Simulation summary

According to r2SCAN, Ga2In5N7 (space group I-4m2) (remark: doubtful: the gap is so narrow that the bands may be inverted) has an electron effective mass of 0.04 electron masses.